Computed values

We ran r2SCAN meta-GGA on Mn₂Al₃Si in C2 (no spin) and found that its density is 4.87 g/cm³, its energy of cohesion is 3.78 eV atom⁻¹ and its Fermi-level density of states is 1.278 per eV per atom. When TaSeCl in C2/m is calculated with vdW-DF-cx, the average volume per atom is 21.6 Å³ per atom. When La₃Si₂O in C2/c is calculated with r2SCAN meta-GGA, the density is 5.35 g/cm³, the signed distance to the hull of all other phases (positive above) is 84 meV per atom, the energy of cohesion is 5.50 eV atom⁻¹ and the Fermi-level density of states is 0.55 per eV per atom. When Zr4Pt13Au3 in P-3m1 is calculated with GGA-PBEsol, the elastic shear modulus is 89 GPa and the modulus of elasticity in tension is 238 GPa. We ran the study of doping limits (r2SCAN, against HSE06's band edges) on Mg₄Zn₇O₁₁ in Cc and found that its p-type Fermi-level pinning energy above the valence-band maximum is 0.15 eV. We ran HSE06+D3 on Cs₂MgGeSe₄ in P4₂/nnm and found that its net spin moment is 0.00 μ_B/atom. We ran r2SCAN meta-GGA on Ba2YCu3O6 in P4/mmm and found that its ΔH_f is -2.04 eV atom⁻¹. When BaB₂O₄ (barium borate) in Pbcn (compare: structure) is calculated with BEEF-vdW, the energy of formation ΔE_f at the BEEF-vdW level is -2.726 eV atom⁻¹, the BEEF-vdW ensemble standard deviation of the formation energy is 0.241 eV atom⁻¹, the ensemble spread of the energy difference from the lower-energy structure in the trial report is 20 meV per atom and the fraction of the ensemble placing it below the lower-energy structure in its trial report is 75 %. When the (10-11) surface of TiMo3C4 in P-3m1 is calculated with r2SCAN meta-GGA, the surface formation energy is 2.39 J m⁻². When NaCu₂Ta₄O₁₂ in Immm (species: O2, start: crystal) is calculated with r2SCAN meta-GGA, the first-step weight loss due to O₂ release is 2.3 %. We ran r2SCAN+rVV10 on In₂S (indium(I) sulfide) in R3̄m and found that its ΔH_f is -0.39 eV atom⁻¹. We ran r2SCAN meta-GGA on VBO₄ in I4₁/amd and found that its high-frequency dielectric constant ε_∞ (r2SCAN) is 9.52. When the (101̄) face of Rb₂PtGe₂ in P1̄ is calculated with r2SCAN+rVV10, the surface formation energy is 0.38 J m⁻². When the (110) face of K₃VO₄ (tripotassium vanadate) in P2₁3 is calculated with r2SCAN meta-GGA, the surface formation energy is 0.34 J m⁻². We ran r2SCAN meta-GGA on Mn3Al in I4/mmm and found that its K_0 is 100 GPa. When Li2Sr3Al2ON4 in P21/c is calculated with an estimate of Ce³⁺'s light (r2SCAN+U ΔSCF and a learned potential's force constants, scaled to measurement), the estimated Ce³⁺ 5d→4f emission energy is 1.78 eV. We ran r2SCAN meta-GGA on Bf-titanium monoboride and found that its net spin moment is 0.00 μ_B/atom. When Sr₂AgReO₆ in P2₁/c is calculated with r2SCAN meta-GGA, the elastic shear modulus is 30 GPa and the modulus of elasticity in tension is 81 GPa. When AgAlS2 (I-42d) is measured, the band gap is 3.13 eV (chalcopyrite). When chalcopyrite silver aluminum disulfide is calculated with QSGW, the theoretical band gap is 4.15 eV. When the (010) face of Be₂BPN₄ in P2₁/c is calculated with r2SCAN meta-GGA, the surface formation energy is 1.23 J m⁻². We ran r2SCAN meta-GGA on the (0001) face of Ba₆Sc₂Ti₄O₁₇ in P6₃/mmc and found that its surface formation energy is 0.84 J m⁻². We ran HSE06 hybrid DFT on Cs2Na2PbSi11As10P2 in Pm and found that its theoretical minimum direct energy gap is 1.60 eV. When CaZn₂MnN₁₆H₃₂Cl₈ in P2/m is calculated with r2SCAN+rVV10, the average volume per atom is 9.7 Å³ per atom. We ran r2SCAN meta-GGA on the (0001) face of Ca₂NiSi₃ in P6/mmm (no spin) and found that its surface formation energy is 1.28 J m⁻². When the (0001) surface of Al2CS in P-3m1 is calculated with r2SCAN meta-GGA, the surface formation energy is 0.03 J m⁻². We ran r2SCAN meta-GGA on the (210) face of BaSrAlTaO₆ in P4/nmm and found that its ionisation energy is 5.21 eV. We ran r2SCAN+rVV10 on Si₂Se₃S in I2₁2₁2₁ and found that its density is 3.74 g/cm³, its signed distance to the hull of all other phases (positive above) is 28 meV per atom and its energy of cohesion is 4.00 eV atom⁻¹. We ran r2SCAN meta-GGA on In₄Sn₃Ta₃S₂₀ in Pm and found that its theoretical band gap is 0.00 eV. When the (20-1) surface of PbCdBr4 in P2/c is calculated with r2SCAN+rVV10, the surface formation energy is 0.31 J m⁻². When CsPtGa₂ in R3̄m is calculated with r2SCAN meta-GGA, the elastic shear modulus is 20 GPa and the modulus of elasticity in tension is 52 GPa. When BeSiO3 in Cc is calculated with HSE06 hybrid DFT, the theoretical minimum direct energy gap is 7.53 eV. We ran r2SCAN meta-GGA on the (010) face of Au₂AsP₂ in C2/m and found that its surface formation energy is 0.79 J m⁻².